According to r²SCAN, La6IrO12 [R-3] has a compression modulus of 130 GPa.
According to r²SCAN, Tm4Mn4Sn7 [I4/mmm] has a compression modulus of 71 GPa.
According to r²SCAN, ZrCo4Al [F-43m] (spin-paired calculation) has a compression modulus of 211 GPa.
At the r²SCAN level, Pr2CuSi [P21/m] shows a compression modulus of 61 GPa.